Cd-doped InAlP$_{2}$ (P-4m2, 1.4×10²¹ cm⁻³, 12.5% of Al sites substituted), ordered alloy, periodic array of neutral dopants, at the undoped r2SCAN lattice, no spin-orbit coupling
functional: TASK on r²SCAN geometries
remark: the same calculation in HSE06 missed its lab check; the band is ill-defined at some k-points; the mass is rough, as the band is strongly mixed
optical effective mass of the holes: 0.660 m_e
unscreened plasma energy: 1.69 eV

InGaZnO4 (R3m) with La on 11.1% of the Zn sites (1.4×10²¹ cm⁻³), crystal with Ga and Zn in separate layers, periodic array of neutral dopants, at the undoped r2SCAN lattice, no spin-orbit coupling
functional: DFT (r2SCAN)
remark: the same calculation in HSE06 missed its lab check
rise of the absorption edge (undoped host with as many electrons in rigid bands): 1.350 eV
optical effective mass (undoped host with as many electrons in rigid bands): 0.467 m_e
unscreened plasma energy (undoped host with as many electrons in rigid bands): 2.01 eV

amorphous Si$_{2}$N$_{2}$O with NH$_{2}$, OH and NH surface densities of 1.7, 3.4 and 3.4 nm⁻², respectively, etch step (*O)Si(OH)3 + H2O(g) + H2O(g) → *OH + H2O(g) + Si(OH)4(g) (H2O breaking the last Si-O back bond, with a second H2O as the proton's relay; once the site has reacted with 2 H2O), at the Si that starts bonded to O at 1.62, O at 1.62, O at 1.63 and O at 1.63 Å, whose 1.62 Å bond breaks, 1.18 nm² cell
functional: HSE06-D3(BJ)//r²SCAN+rVV10
remark: not checked against measurements; its edge-sharing tetrahedra may be unusually reactive; one patch of a glass that a learned potential made; one site of one small amorphous model; the surface is metastable, as it has a lower form
reaction energy (from the separated reactants to the separated products): 0.92 eV
reaction energy (from the separated reactants to the adsorbed products, before desorption): -0.73 eV
desorption energy of both gaseous products: 1.66 eV

wurtzite AlN (space group P6$_{3}$mc), Al-site Y (Y$_{Al}$), charge +1, spin 1/2, about Cs symmetry, nucleus: Al with 4 N at 1.85 to 1.91 Å, 1.91 Å from the atom with the most spin, mean of 2 alike
functional: DD-PBE0 on HSE06 geometries
remark: the isotropic part lacks core polarization
isotropic ²⁷Al hyperfine coupling a: -26.3 MHz
axial ²⁷Al hyperfine coupling b (A∥ = a + 2b): 0.76 MHz

diamond cubic Si (space group Fd-3m), Pt on Si's site next to interstitial Li, charge -1, spin 1, about Cs symmetry, nucleus: Si with 4 Si at 2.35 to 2.36 Å, 3.82 Å from the atom with the most spin, mean of 2 alike
functional: r²SCAN on HSE06 geometries
remark: the ground state is unsure; sensitive to the k-mesh
net spin on the atom (in its Voronoi cell): 0.038 electrons

amorphous SiO2 with 4.1 OH per nm², band of the symmetric C-H stretch of CH3 bonded to O (3 modes per cell) at the reacting site before the step O-H* + O-Hf(OMe)3* → (O)2Hf(OMe)2* + MeOH (earlier: Hf(OMe)4 monomer binds at O-H and loses OMe as MeOH), 1.5 nm² cell
functional: r²SCAN+rVV10
remark: one small patch, and a learned potential made the glass
mean length of the stretching bonds: 1.096 Å
Cartesian force constant between the bond's two atoms (along the bond): 28.9 eV/Å²

reaction PtCl2(CO)2* → PtCl2(CO)* + CO* on Si-terminated PtSi(011) (axes b < a < c) precovered with 5.7 Cl per nm², 1.58 nm² cell
functional: harmonic transition-state theory on RPBE//rev-vdW-DF2
remark: the saddle has no imaginary mode on a rigid slab; the surface itself rearranges; the layer rearranges into a higher form than its reference, and a lower one may exist; may be too fast, as any rise to the separated fragments isn't counted
log10 of the reaction probability per collision from the gas (300 °C, if the layer doesn't block it): -34.4

the first transition state in the aqueous cleavage of the Si-N bond of Si(SiH3)2(NH2)-NHSiH3 (a cluster model of silicon-rich nitride) by OH⁻, 3 further explicit waters, etchant at 1 mol/L, associative path; at this point: Si-O forms
functional: B3LYP-D4/C-PCM
Si-N distance (bond to the leaving group): 1.735 Å
magnitude of the imaginary frequency: 84 cm-1
Si-O distance (forming bond): 2.569 Å
angle between the forming bond and the bond to the leaving group: 77 degrees

Si$_{0.75}$Ge$_{0.25}$(001) with a pseudomorphic Si overlayer, Si atom (bonded to 1 H at 1.67 Å, 3 Si at 2.34 Å and 1 Ge at 2.59 Å; bonded to the added H; 7.8 Å into the Si0.75Ge0.25 from the other interface) at interstitial H (charge -1; 7.7 Å into the Si0.75Ge0.25 from the interface) in a stack
functional: HSE06 ΔSCF
remark: atoms' shifts narrowly missed their lab check; one small model of the interface; the frozen core made Si's shifts 12% too large in test molecules
core-level Si 2p binding-energy shift (relative to the same atom without the defect): -0.43 eV

bare rhodium (111) substrate, band of the C-H stretch of CH2 bonded to C and two Rh (mixed with the C-H stretch of CH3 bonded to C; the higher in wavenumber of 2 such; one mode per cell) at the reacting site before the step Et* + H* → C2H6 (earlier: C2H6 dissociates at a bond to H), 1.0 nm² cell
functional: rev-vdW-DF2
remark: such values missed their lab check in r2SCAN+rVV10
harmonic wavenumber: 2934 cm-1

amorphous GaZnO_x (Ga/Zn = 1/2), Zn atom (neighbours O at 1.84, 1.87 and 1.92 Å; nearest metal Zn at 2.98 Å; 2.12 Å from the defect) at an O vacancy (charge +2; the missing O was bonded to 4 Zn; nearest metals Zn at 1.9 Å, Zn at 2.1 Å, Zn at 2.4 Å, Zn at 3.0 Å and Zn at 3.3 Å)
functional: HSE06 ΔSCF on r²SCAN geometries
remark: not checked against measurements; a learned potential made the glass; without the cell's charged background, about 0.2 eV higher per unit of positive charge
core-level Zn 2p binding-energy shift (relative to its element's mean in the defect-free film): 0.90 eV

fluorinated monoclinic HfO2(-111), with 18.3 F per nm², etch step *HfF4 + *O + HF(g) + HF(g) → *HfF4-F + *O-H + HF(g) (HF splitting its H-F bond over HfF4 and O, with a second HF as the proton's relay), at a site where one Hf atom starts bonded to O at 1.96, O at 1.98, O at 2.22, F at 2.01, F at 2.05, F at 2.14, F at 2.34 Å, 1.31 nm² cell
functional: RPBE//r²SCAN+rVV10
remark: not checked against measurements; the product is barely a minimum; the surface is metastable, as it has a lower form
reaction energy (from the separated reactants to the adsorbed products, before desorption): 1.32 eV

InAlP2 (space group P-4m2), Ru on In's site
functional: DD-RSH-CAM
zero phonon line (hole capture at charge -1): 1.42 eV
relaxation energy (hole capture at charge -1): 0.20 eV
mean phonon energy (hole capture at charge -1): 37 meV
lower bound on the Huang Rhys factor (hole capture at charge -1): 5.4
classical barrier to nonradiative capture (hole capture at charge -1): 1.88 eV
emission peak if radiative (hole capture at charge -1): 1.22 eV

hydroxylated α-Al$_{2}$O$_{3}$(0001) slab carrying 15.3 bridging OH groups per square nanometer of surface, Si atom (in a molecule with no bond to the surface; bonded to O and 3 C) of intact adsorbed SiMe3(OMe), coverage 0.73 per nm²
functional: PBEsol ΔSCF on r²SCAN+rVV10 geometries
remark: its lab check passed, but had no case like this
core-level Si 2p3/2 binding energy (from the vacuum level of the adsorbate-free surface, calibrated to one measured line): 105.72 eV

O diffusion along the coherent interface of Ir(111) with Ru(0001), matched at 1:1 surface cells, rotated by 0°, Ru strained by 0.5% and 0.5%
functional: RPBE
remark: the same calculation in r2SCAN missed its lab check; an idealized interface
segregation energy from its most stable site in bulk Ir (negative if bound): -0.71 eV

ordered Hf$_{0.5}$Zr$_{0.5}$O$_{2}$ (space group Pc), pair made of Hf-site Sc and Hf-site Si (Sc$_{Hf}$–Si$_{Hf}$), polar orthorhombic phase, Hf and Zr in alternate (001) planes, charge 0, spin 1/2, about C1 symmetry, nucleus: O with 1 Si at 1.88 Å, 1 Hf at 2.10 Å and 1 Zr at 2.24 Å, 2.21 Å from the atom with the most spin
functional: hybrid DFT (HSE06)
remark: a lower, rearranged state exists
isotropic ¹⁷O hyperfine coupling a: -54.2 MHz
axial ¹⁷O hyperfine coupling b (A∥ = a + 2b): -41.5 MHz
quadrupole coupling eQVzz/h of ¹⁷O: -3.15 MHz
field-gradient asymmetry η: 0.56
net spin on the atom (in its Voronoi cell): 0.244 electrons
net s spin on the atom (in its PAW sphere): 0.008 electrons